First-principles data

* Be2SeS in P-4m2: r2SCAN meta-GGA (remark: signs depend on the cell's orientation) clamped-ion electro-optic coefficient r13 -0.47 pm/V, clamped-ion electro-optic coefficient r51 -0.47 pm/V
* monoclinic Cu2S3Si: r2SCAN meta-GGA (remark: signs depend on the cell's orientation) clamped-ion electro-optic coefficient r51 -0.51 pm/V
* tetragonal AgAl2CuS4 in #121: r2SCAN meta-GGA (remark: signs depend on the cell's orientation) clamped-ion electro-optic coefficient r63 -0.65 pm/V, clamped-ion electro-optic coefficient r41 -0.60 pm/V
* orthorhombic Al4CaO8Sr in #44: r2SCAN meta-GGA (remark: signs depend on the cell's orientation) clamped-ion electro-optic coefficient r51 -0.21 pm/V, clamped-ion electro-optic coefficient r42 -0.23 pm/V, clamped-ion electro-optic coefficient r13 -0.21 pm/V, clamped-ion electro-optic coefficient r33 0.14 pm/V, clamped-ion electro-optic coefficient r23 -0.23 pm/V
* rhombohedral Al10MgO16 in #160: r2SCAN meta-GGA (remark: signs depend on the cell's orientation) clamped-ion electro-optic coefficient r51 0.03 pm/V, clamped-ion electro-optic coefficient r33 0.02 pm/V, clamped-ion electro-optic coefficient r22 0.05 pm/V, clamped-ion electro-optic coefficient r13 0.03 pm/V
* monoclinic Al2GaN3 in #8: r2SCAN meta-GGA (remark: signs depend on the cell's orientation) clamped-ion electro-optic coefficient r51 0.02 pm/V, clamped-ion electro-optic coefficient r11 0.22 pm/V, clamped-ion electro-optic coefficient r13 0.02 pm/V, clamped-ion electro-optic coefficient r21 0.01 pm/V, clamped-ion electro-optic coefficient r33 -0.03 pm/V, clamped-ion electro-optic coefficient r62 0.01 pm/V
* orthorhombic AlInS3 in #36: r2SCAN and r2SCAN+rVV10 (remark: signs depend on the cell's orientation) clamped-ion electro-optic coefficient r33 -0.32 pm/V
* monoclinic Al3N4Y in #8: r2SCAN meta-GGA (remark: signs depend on the cell's orientation) clamped-ion electro-optic coefficient r33 -0.03 pm/V, clamped-ion electro-optic coefficient r11 -0.01 pm/V
* bertrandite (Be4H2O9Si2): r2SCAN meta-GGA (remark: signs depend on the cell's orientation) clamped-ion electro-optic coefficient r33 0.09 pm/V
* monoclinic AlCuSSe in #9: r2SCAN meta-GGA (remark: signs depend on the cell's orientation) clamped-ion electro-optic coefficient r53 0.38 pm/V, clamped-ion electro-optic coefficient r51 -0.23 pm/V, clamped-ion electro-optic coefficient r42 0.23 pm/V, clamped-ion electro-optic coefficient r62 0.30 pm/V, clamped-ion electro-optic coefficient r13 -0.23 pm/V, clamped-ion electro-optic coefficient r23 0.23 pm/V
* low-cristobalite AlPO4 in C2221: r2SCAN meta-GGA (remark: signs depend on the cell's orientation) clamped-ion electro-optic coefficient r41 -0.09 pm/V, clamped-ion electro-optic coefficient r52 -0.09 pm/V, clamped-ion electro-optic coefficient r63 -0.09 pm/V
* orthorhombic beryllium silicon nitride: r2SCAN meta-GGA (remark: signs depend on the cell's orientation) clamped-ion electro-optic coefficient r33 0.06 pm/V